When Rb$_{2}$O$_{2}$H$_{2}$SeCl$_{4}$ (#36) is calculated with DFT (r2SCAN) (remark: signs depend on the cell's orientation), the clamped-ion electro-optic coefficient r$_{51}$ is 0.71 pm/V, the clamped-ion electro-optic coefficient r$_{42}$ is 0.90 pm/V, the clamped-ion electro-optic coefficient r$_{33}$ is -0.24 pm/V, the clamped-ion electro-optic coefficient r$_{23}$ is 0.69 pm/V and the clamped-ion electro-optic coefficient r$_{13}$ is 0.55 pm/V.

We ran DFT (r2SCAN) on YMgCuP$_{2}$ (#156) (remark: signs depend on the cell's orientation) and found that its clamped-ion electro-optic coefficient r$_{13}$ is 0.40 pm/V, its clamped-ion electro-optic coefficient r$_{51}$ is 0.40 pm/V, its clamped-ion electro-optic coefficient r$_{33}$ is 0.79 pm/V and its clamped-ion electro-optic coefficient r$_{22}$ is -0.57 pm/V.

We ran DFT (r2SCAN) on AgGa$_{5}$Se$_{4}$S$_{4}$ (#111) (remark: signs depend on the cell's orientation) and found that its clamped-ion electro-optic coefficient r$_{63}$ is -2.22 pm/V and its clamped-ion electro-optic coefficient r$_{41}$ is -2.24 pm/V.

When wittichenite-type Cu$_{3}$SbS$_{3}$ is calculated with DFT (r2SCAN) (remark: signs depend on the cell's orientation), the clamped-ion electro-optic coefficient r$_{41}$ is 0.69 pm/V, the clamped-ion electro-optic coefficient r$_{63}$ is 0.75 pm/V and the clamped-ion electro-optic coefficient r$_{52}$ is 0.59 pm/V.

We ran DFT (r2SCAN) on Hf$_{7}$ZrO$_{16}$ (#1) (remark: signs depend on the cell's orientation) and found that its clamped-ion electro-optic coefficient r$_{31}$ is -0.59 pm/V, its clamped-ion electro-optic coefficient r$_{32}$ is 0.58 pm/V, its clamped-ion electro-optic coefficient r$_{61}$ is -0.62 pm/V, its clamped-ion electro-optic coefficient r$_{62}$ is 0.61 pm/V, its clamped-ion electro-optic coefficient r$_{12}$ is -0.64 pm/V and its clamped-ion electro-optic coefficient r$_{21}$ is 0.62 pm/V.

We ran r2SCAN and r2SCAN+rVV10 on YAgTeSe (P21) (remark: signs depend on the cell's orientation) and found that its clamped-ion electro-optic coefficient r$_{22}$ is 2.38 pm/V, its clamped-ion electro-optic coefficient r$_{43}$ is 0.73 pm/V, its clamped-ion electro-optic coefficient r$_{61}$ is -1.00 pm/V, its clamped-ion electro-optic coefficient r$_{32}$ is 0.75 pm/V, its clamped-ion electro-optic coefficient r$_{12}$ is -1.10 pm/V and its clamped-ion electro-optic coefficient r$_{63}$ is -0.11 pm/V.

When half-Heusler TiIrSb is calculated with DFT (r2SCAN) (remark: signs depend on the cell's orientation), the clamped-ion electro-optic coefficient r$_{41}$ is 0.26 pm/V.

We ran DFT (r2SCAN) on Cu$_{2}$SiSe$_{3}$ (#36) (remark: signs depend on the cell's orientation) and found that its clamped-ion electro-optic coefficient r$_{33}$ is -2.34 pm/V, its clamped-ion electro-optic coefficient r$_{51}$ is 1.41 pm/V, its clamped-ion electro-optic coefficient r$_{13}$ is 1.59 pm/V, its clamped-ion electro-optic coefficient r$_{42}$ is 0.96 pm/V and its clamped-ion electro-optic coefficient r$_{23}$ is 1.10 pm/V.

When SrGaAsO (#186) is calculated with DFT (r2SCAN) (remark: signs depend on the cell's orientation), the clamped-ion electro-optic coefficient r$_{33}$ is 1.16 pm/V, the clamped-ion electro-optic coefficient r$_{51}$ is 0.38 pm/V and the clamped-ion electro-optic coefficient r$_{13}$ is 0.22 pm/V.

We ran DFT (r2SCAN) on CsSiB$_{3}$O$_{7}$ (#33) (remark: signs depend on the cell's orientation) and found that its clamped-ion electro-optic coefficient r$_{33}$ is -0.52 pm/V, its clamped-ion electro-optic coefficient r$_{23}$ is 0.41 pm/V, its clamped-ion electro-optic coefficient r$_{42}$ is 0.40 pm/V, its clamped-ion electro-optic coefficient r$_{51}$ is 0.15 pm/V and its clamped-ion electro-optic coefficient r$_{13}$ is 0.16 pm/V.

When InAlN$_{2}$ (#33) is calculated with DFT (r2SCAN) (remark: signs depend on the cell's orientation), the clamped-ion electro-optic coefficient r$_{33}$ is 0.03 pm/V, the clamped-ion electro-optic coefficient r$_{13}$ is -0.20 pm/V, the clamped-ion electro-optic coefficient r$_{51}$ is -0.19 pm/V, the clamped-ion electro-optic coefficient r$_{23}$ is 0.30 pm/V and the clamped-ion electro-optic coefficient r$_{42}$ is 0.29 pm/V.

When MgHgCd$_{2}$Se$_{4}$ (#121) is calculated with r2SCAN and r2SCAN+rVV10 (remark: signs depend on the cell's orientation), the clamped-ion electro-optic coefficient r$_{63}$ is -3.65 pm/V and the clamped-ion electro-optic coefficient r$_{41}$ is -3.62 pm/V.

When ScAlCO (P63mc) is calculated with DFT (r2SCAN) (remark: signs depend on the cell's orientation), the clamped-ion electro-optic coefficient r$_{33}$ is 3.61 pm/V, the clamped-ion electro-optic coefficient r$_{51}$ is -1.49 pm/V and the clamped-ion electro-optic coefficient r$_{13}$ is -1.09 pm/V.

When MgZnSe$_{2}$ (#160) is calculated with r2SCAN and r2SCAN+rVV10 (remark: signs depend on the cell's orientation), the clamped-ion electro-optic coefficient r$_{22}$ is 1.52 pm/V, the clamped-ion electro-optic coefficient r$_{33}$ is -1.33 pm/V, the clamped-ion electro-optic coefficient r$_{13}$ is 0.81 pm/V and the clamped-ion electro-optic coefficient r$_{51}$ is 0.84 pm/V.

We ran DFT (r2SCAN) on silicon dioxide (#217) (remark: signs depend on the cell's orientation) and found that its clamped-ion electro-optic coefficient r$_{41}$ is -0.26 pm/V.

When ThPtSn (F-43m) is calculated with DFT (r2SCAN) (remark: signs depend on the cell's orientation), the clamped-ion electro-optic coefficient r$_{41}$ is 2.27 pm/V.